Computed values

- Bi5Sb3S12 (Pm): HSE06+D3 ΔH_mix relative to Sb2S3 (Pnma) and Bi2S3 (Pnma) 5.514 meV per atom